First-principles data

r2SCAN+rVV10 gives cubic perovskite NiAgF₃ a density ρ of 6.18 g/cm^3, a signed distance to the hull of all other phases (positive above) of 20 meV/atom and a crystal binding energy relative to isolated atoms of 3.97 eV atom⁻¹.

DFT-r2SCAN predicts that NbRhO₄ (#65) has an enthalpy of formation of -2.0 eV atom⁻¹.

r2SCAN+rVV10 gives Tl₄Ge₃Te₈ (#5) a calculated band gap of 0.3 eV.

DFT-r2SCAN predicts that SrPa2O6 (P-3m1) has a volume per atom of 14 A^3/atom.